First-principles data

Crystal, System, Functional, Remark, Result
hydroxylated monoclinic-phase HfO2(-111) at 2.3 terminal plus 2.3 bridging OH per nm², "reaction O-H* + Ge2H6 → O-GeH3* + GeH4 (first ligand exchange; GeH3 = germyl), slab area 1.31 nm² per cell", transition-state theory on r2SCAN+rVV10, this method missed its lab check on barriers, lg(k/s⁻¹) for passage over the barrier from the adsorbed state at 300 °C 2.0; lg(k/s⁻¹) for passage over the barrier from the adsorbed state at 400 °C 3.5
α-cristobalite SiO2(101) slab with 4.9 single Si–OH groups per square nanometer of surface, "reaction O-H* + Ti(OEt)4 → O-Ti(OEt)3* + EtOH (first ligand exchange), slab area 1.63 nm² per cell", transition-state theory on rev-vdW-DF2//r2SCAN+rVV10, r2SCAN+rVV10 missed its lab check on barriers; the products lie above the transition state, lg(k/s⁻¹) for passage over the barrier from the adsorbed state at 100 °C 9.5; lg(k/s⁻¹) for passage over the barrier from the adsorbed state at 200 °C 10.2; lg(k/s⁻¹) for passage over the barrier from the adsorbed state at 300 °C 10.6; lg(k/s⁻¹) for passage over the barrier from the adsorbed state at 400 °C 10.9
clean Si(111) 2×2 surface with Si adatoms, "reaction GeH3CH3(g) → GeH2CH3* + H* (dissociative adsorption; GeH2CH3 goes to the Si rest atom and H to the Si adatom) at an adatom and the nearest rest atom (bare Si and bare Si), periodic surface cell, 1.54 nm²", transition-state theory on rev-vdW-DF2//r2SCAN+rVV10, r2SCAN+rVV10 missed its lab check on barriers, common logarithm of the rate constant in s⁻¹ for the adsorbed reactant to cross the barrier at 800 °C 8.5; common logarithm of the rate constant in s⁻¹ for the adsorbed reactant to cross the barrier at 1000 °C 9.0
"hydroxylated α-Al2O3(0001), with 5.1 terminal OH and 5.1 bridging OH per nm²", "reaction O-H* + GaMe3 → O-GaMe2* + CH4 (first ligand exchange), 1.37 nm² cell", transition-state theory on rev-vdW-DF2//r2SCAN+rVV10, r2SCAN+rVV10 missed its lab check on barriers, lg(k/s⁻¹) for passage over the barrier from the adsorbed state at 300 °C 7.2; lg(k/s⁻¹) for passage over the barrier from the adsorbed state at 400 °C 8.0
β-Si3N4(0001) surface with 6.0 NH2 and 6.0 NH groups per nm², "etch step (*N)2(*NH)Si(NH2) + HI(g) → (*N)2(*NH)SiI + NH3(g) (HI replacing NH2), 1.50 nm^2 surface supercell", transition-state theory on RPBE//r2SCAN+rVV10, r2SCAN+rVV10 missed its lab check on barriers; a higher saddle may lie on the way; the saddle covers only a later part of the step; the saddle may be that of another motion, "lg(k/s⁻¹) at 25 °C, reactant already adsorbed -17.5; lg(k/s⁻¹) at 250 °C, reactant already adsorbed -4.0; lg(k/s⁻¹) at 600 °C, reactant already adsorbed 3.2"
otherwise H-terminated Ge(001)-(2×1), "reaction PH2* + H* → PH* + H2(g) (elimination from an adsorbed fragment; the group's H leaves with the other site's H) at neighbouring atoms of two dimers in one row (Ge-PH2 and Ge-H), periodic surface cell, 2.56 nm²", transition-state theory on r2SCAN+rVV10, not checked against measurements; a spin crossing wasn't calculated, base-10 logarithm of the barrier-crossing rate constant in s⁻¹ at 300 °C -2.9; base-10 logarithm of the barrier-crossing rate constant in s⁻¹ at 400 °C -0.2; base-10 logarithm of the barrier-crossing rate constant in s⁻¹ at 500 °C 1.8